Calculated properties

Compound & System & Functional & Remark & Result \\
\hline
amorphous In-Ga mixed oxide with a molar In-to-Ga ratio of 2:1 & In atom (bonded to 5 O; to 6 O without the defect; 3.63 Å from the defect) at interstitial H (charge -1; as H on metal; nearest metals In at 1.8 Å, In at 2.0 Å, In at 3.0 Å, In at 3.4 Å and Ga at 3.5 Å) & HSE06 on r2SCAN geometries & such values missed their lab check, which had only other elements; a learned potential made the glass; usually not the lowest form at this charge; includes a lasting rearrangement of the glass & ¹¹⁵In quadrupolar coupling constant C_Q 347 MHz \\
amorphous In-Zn mixed oxide with a molar In-to-Zn ratio of 1:5 & In atom (bonded to 4 O; 3.25 Å from the defect) at an O vacancy with one H 4.0 Å away (charge -1; as H on metal; the missing O was bonded to 4 Zn; the metals nearest to the vacant site are In at 1.9 Å, Zn at 2.0 Å, Zn at 2.0 Å, Zn at 2.0 Å and In at 3.2 Å) & r2SCAN & such values missed their lab check, which had only other elements; a learned potential made the glass; it may ionize in a larger cell; metals trap two of the electrons, and in HSE06 such forms are almost never as stable as charge +1 & ¹¹⁵In quadrupolar coupling constant C_Q 164 MHz; η$_Q$ 0.48 \\
amorphous In-Ga mixed oxide with a molar In-to-Ga ratio of 1:5 & In atom (bonded to 6 O at 2.03 to 2.43 Å), no defects, quench #8 & HSE06 on r2SCAN geometries & such values missed their lab check, which had only other elements; a learned potential made the glass & ¹¹⁵In quadrupolar coupling constant C_Q -324 MHz \\
amorphous In-Ga-Zn oxide (In:Ga:Zn = 4:1:1) & In atom (bonded to 4 O and 1 H; to 5 O without the defect; 1.99 Å from the defect) at an O vacancy with one H 2.5 Å away (charge -1; as H on metal; the missing O was bonded to 4 In; the metals nearest to the vacant site are In at 1.9 Å, In at 2.0 Å, In at 2.0 Å, In at 2.4 Å and In at 3.7 Å) & LAK on r2SCAN geometries & such values missed their lab check, which had only other elements; a learned potential made the glass; the structure isn't a minimum in HSE06; it may ionize in a larger cell; metals trap two of the electrons, and in HSE06 such forms are almost never as stable as charge +1; includes a lasting rearrangement of the glass & ¹¹⁵In quadrupolar coupling constant C_Q 276 MHz \\
In-Ga-Zn oxide (amorphous, 3:1:1 metal atomic ratio) & In atom (neighbours O at 2.10, 2.11, 2.12, 2.17 and 2.27 Å; nearest metal Ga at 2.85 Å; 2.8 Å from the defect) at interstitial H (charge +1; as a hydroxyl; nearest metals Zn at 2.4 Å, In at 2.6 Å, In at 2.7 Å, In at 2.8 Å and In at 3.4 Å) & r2SCAN & such values missed their lab check, which had only other elements; a learned potential made the glass & ¹¹⁵In quadrupolar coupling constant C_Q 383 MHz; η$_Q$ 0.20 \\
amorphous In2O3 & In atom (bonded to 5 O and 1 H; to 5 O without the defect; 2.08 Å from the defect) at interstitial H (charge -1; as H on metal; nearest metals In at 2.0 Å, In at 2.1 Å, In at 2.4 Å, In at 2.8 Å and In at 3.3 Å) & r2SCAN & such values missed their lab check, which had only other elements; a learned potential made the glass; usually not the lowest form at this charge & ¹¹⁵In quadrupolar coupling constant C_Q -147 MHz; η$_Q$ 0.60 \\
amorphous In-Zn oxide (In:Zn = 2:1) & In atom (bonded to 6 O; 3.57 Å from the defect) at an O vacancy (charge +2; the missing O was bonded to 2 In and 1 Zn; nearest metals Zn at 1.5 Å, In at 2.1 Å, Zn at 2.7 Å, In at 2.9 Å and Zn at 3.1 Å) & r2SCAN & such values missed their lab check, which had only other elements; a learned potential made the glass & ¹¹⁵In quadrupolar coupling constant C_Q -149 MHz; η$_Q$ 0.84 \\
In-Ga-Zn oxide (amorphous, 3:2:1 metal atomic ratio) & In atom (bonded to 6 O; 3.53 Å from the defect) at an O vacancy with one H 2.8 Å away (charge -1; as H on metal; the missing O was bonded to 4 In; the metals nearest to the vacant site are In at 1.7 Å, In at 2.0 Å, In at 2.2 Å, In at 2.4 Å and Ga at 3.4 Å) & r2SCAN & such values missed their lab check, which had only other elements; a learned potential made the glass; it may ionize in a larger cell; metals trap two of the electrons, and in HSE06 such forms are almost never as stable as charge +1; the sign means little, as η is near 1 & ¹¹⁵In quadrupolar coupling constant C_Q 156 MHz; η$_Q$ 0.99 \\
amorphous In-Ga-Zn oxide (In:Ga:Zn = 2:1:3) & In atom (bonded to 6 O; to 5 O without the defect; 3.84 Å from the defect) at an O vacancy holding two H (charge +2; as one H on metal and a hydroxyl; the missing O was bonded to 2 In and 2 Zn; nearest metals In at 2.1 Å, In at 2.2 Å, Zn at 2.6 Å, Zn at 3.1 Å and Zn at 3.2 Å) & r2SCAN & such values missed their lab check, which had only other elements; a learned potential made the glass & ¹¹⁵In quadrupolar coupling constant C_Q 89 MHz; η$_Q$ 0.63 \\
amorphous In-Ga mixed oxide with a molar In-to-Ga ratio of 3:1 & In atom (bonded to 5 O; 3.67 Å from the defect) at an O vacancy holding two H (charge +2; as one H on metal and a hydroxyl; the missing O was bonded to 4 In; nearest metals In at 2.2 Å, In at 2.2 Å, In at 2.2 Å, In at 2.7 Å and In at 3.8 Å) & HSE06 on r2SCAN geometries & such values missed their lab check, which had only other elements; a learned potential made the glass & ¹¹⁵In quadrupolar coupling constant C_Q 242 MHz \\
In-Ga-Zn oxide (amorphous, 2:3:1 metal atomic ratio) & In atom (with a share of the trapped electrons; neighbours O at 2.18, 2.21, 2.22 and 2.22 Å; H at 2.14 Å; nearest metal Ga at 2.60 Å; 1.55 Å from the defect) at an O vacancy holding one H (charge -1; as H on metal; the missing O was bonded to 1 In, 2 Ga and 1 Zn; nearest metals In at 1.6 Å, Ga at 2.0 Å, Ga at 2.1 Å, Zn at 2.7 Å and Ga at 3.5 Å) & LAK on r2SCAN geometries & such values missed their lab check, which had only other elements; a learned potential made the glass; it may ionize in a larger cell; metals trap two of the electrons, and in HSE06 such forms are almost never as stable as charge +1 & ¹¹⁵In quadrupolar coupling constant C_Q -245 MHz; η$_Q$ 0.52 \\
amorphous In-Zn mixed oxide with a molar In-to-Zn ratio of 5:1 & In atom (bonded to 6 O; 3.59 Å from the defect) at interstitial H (charge -1; as H on metal; nearest metals In at 1.9 Å, In at 1.9 Å, In at 3.2 Å, In at 3.2 Å and In at 3.5 Å) & r2SCAN & such values missed their lab check, which had only other elements; a learned potential made the glass; usually not the lowest form at this charge; includes a lasting rearrangement of the glass & ¹¹⁵In quadrupolar coupling constant C_Q -258 MHz; η$_Q$ 0.87 \\
amorphous In-Ga mixed oxide with a molar In-to-Ga ratio of 1:1 & In atom (bonded to 5 O at 2.09 to 2.18 Å), no defects, quench #6 & HSE06 on r2SCAN geometries & such values missed their lab check, which had only other elements; a learned potential made the glass & ¹¹⁵In quadrupolar coupling constant C_Q -126 MHz \\
In-Ga-Zn oxide (amorphous, 5:1:6 metal atomic ratio) & In atom (bonded to 6 O at 2.15 to 2.25 Å), no defects, quench #7 & HSE06 on r2SCAN geometries & such values missed their lab check, which had only other elements; a learned potential made the glass & ¹¹⁵In quadrupolar coupling constant C_Q -156 MHz \\
amorphous In-Zn mixed oxide with a molar In-to-Zn ratio of 1:1 & In atom (with a share of the trapped electrons; neighbours O at 2.13, 2.17, 2.19 and 2.45 Å; nearest metal Zn at 2.73 Å; 1.84 Å from the defect) at an O vacancy (charge 0; the missing O was bonded to 2 In and 2 Zn; nearest metals Zn at 1.7 Å, In at 1.8 Å, In at 2.1 Å, Zn at 2.3 Å and Zn at 3.0 Å) & LAK on r2SCAN geometries & such values missed their lab check, which had only other elements; a learned potential made the glass & ¹¹⁵In quadrupolar coupling constant C_Q -282 MHz; η$_Q$ 0.30 \\
amorphous In-Ga oxide (In:Ga = 1:2) & In atom (bonded to 5 O; 2.89 Å from the defect) at an O vacancy (charge 0; the missing O was bonded to 2 In and 1 Ga; nearest metals Ga at 1.6 Å, In at 1.7 Å, In at 2.7 Å, In at 2.9 Å and Ga at 3.4 Å) & HSE06 on r2SCAN geometries & such values missed their lab check, which had only other elements; a learned potential made the glass & ¹¹⁵In quadrupolar coupling constant C_Q 201 MHz \\